Simulation summary

crystal & symmetry & system & method & remark & result \\
\hline
ScTlGeF6 & P312, #149 & - & GGA-PBEsol & - & hole mass (harmonic mean over directions) 2.705 m_e \\
La2RuSe & R-3m, #166 & - & SOGGA & - & formation energy -0.8 eV/atom \\
ZrAu & Cmcm, #63 & on the lattice of ZrRh & r²SCAN+rVV10 & - & density of states within about 0.2 eV of the Fermi level 0.877 states/eV per atom; mean Fermi velocity 2.916 10⁵ m/s \\
hcp Ru & P63/mmc & -2% uniaxial strain along [1-100] & r2SCAN meta-GGA & - & density of states within about 0.2 eV of the Fermi level 0.769 states/eV per atom; mean Fermi velocity 6.839 10⁵ m/s; uniaxial stress, positive in tension -11.18 GPa \\
PdAu3 & I4/mmm, #139 & - & HSE06 hybrid DFT & doubtful: it includes the strain energy of another functional's geometry & energy relative to the Pmm2 structure -40.78 meV/atom \\
CsSiH3 & P21/m & - & SCAN+rVV10 & - & mean electron effective mass 0.72 m_e \\
Cd3SnSe4 & Pm-3m, #221 & - & r2SCAN meta-GGA & - & density of states within about 0.4 eV of the Fermi level 0.145 states/eV per atom; shear modulus (Hill average) 31.52 GPa; Young's modulus (Hill average) 81.60 GPa; highest zone-centre vibration of the computed cell 150.7 cm⁻¹; energy of mixing from CdSe and SnSe in the Fm-3m structure 1.992 meV/atom; Poisson's ratio (Hill average) 0.294 \\
MgLa2SiO6 & R-3, #148 & - & GGA-PBEsol & - & lowest optical phonon at the zone centre (negative if imaginary) 38.28 cm⁻¹; mean electronic relative permittivity 4.704; long-wavelength refractive index (mean over directions) 2.169; birefringence (extraordinary less ordinary index) -0.022 \\
tantalum monoarsenide (TaAs) & I4_1md, #109 & +1.5% uniaxial strain along [001], other dimensions held & SevenNet-0+D3(BJ) (machine-learned potential) & - & lowest optical phonon at the zone centre (negative if imaginary) 84.12 cm⁻¹ \\
AgCuZnSiTe3Se & P1, #1 & - & GGA-PBEsol & - & formation energy -0.2 eV/atom \\
Au6CdAg & Cmmm & - & HSE12 & - & density of states within about 0.2 eV of the Fermi level 0.224 states/eV per atom \\
GaAlP2 & P-4m2, #115 & -2.4% biaxial strain in the (110) plane, other dimensions held & GGA-PBEsol & - & energy relative to the unstrained cell 15.31 meV/atom; mean in-plane stress, positive in tension -5.171 GPa \\